Calculated properties

AgAu5Se3 (space group C2/m, #12) by r²SCAN+rVV10 → net magnetic moment μ 0.00 μB per atom
Li3MnO4 (space group Pnma) by r²SCAN+U → atomic volume 10.6 Å³/atom
Hg5GaP2O (space group P-1, #2) by r²SCAN+rVV10 → formation energy per atom -0.40 eV atom⁻¹
TlCuCd3Zn7Co2S13 (space group Cm, #8) by r²SCAN → formation energy per atom -0.76 eV atom⁻¹
Mn2CoBe (space group P42/mnm), (221) surface by r²SCAN → work function φ 4.60 eV
ZrCoPdIn (space group F-43m, #216) by r²SCAN → atomic volume 16.9 Å³/atom
MnCuSb (space group F-43m) by r²SCAN → shear modulus μ 39 GPa, Young's modulus 101 GPa
Be3SiS5 (space group P6_3mc, #186), (10-10) surface by r²SCAN → E_vac − E_VBM 6.37 eV